1. CsBF4 (#62), neutral B vacancy defect (Vac_B), B-rich regime: r2SCAN+rVV10 defect formation enthalpy ΔHf 13.83 eV
2. LaAuCd (#189), neutral La vacancy defect (Vac_La), La-rich regime: r2SCAN meta-GGA defect formation enthalpy ΔHf 2.97 eV